When the reaction C3H9Si* + HNMe2 → C5H15NSi + H* (HNMe2 = dimethylamine) at a full inhibitor layer of (dimethylamino)trimethylsilane (bound by SiMe3(NMe2) + H* → SiC3H9* + C2H7N; 0.7 per nm²) on methylated amorphous SiO2 (a model of SiOCH), with 2.8 Si-CH3 and 1.4 OH per nm² (1.45 nm² cell) is calculated with r2SCAN+rVV10 (remark: one patch of a glass that a learned potential made; the slab may have a lower form), the d_TS(Si–N) of the bond formed in the reaction is 1.90 Å, the d_TS(H–O) of the bond formed in the reaction is 1.62 Å, the d_TS(N–H) of the bond cleaved in the reaction is 1.05 Å, the d_TS(Si–O) of the bond cleaved in the reaction is 2.38 Å, the TS imaginary frequency (lower bound) is 94 cm-1 and the ΔZPE‡ relative to the separated reactants is 0.08 eV.